{"formula": "trigonal RbMoSeO₆", "sg": "P312", "case": "uniaxial strain ∥ [11-20]: +2%", "xc": "HSE06", "remark": "doubtful: the k-mesh, or the interpolation on it, may be too coarse", "density of states within about 0.2 eV of the Fermi level [states/eV per atom]": 0.153}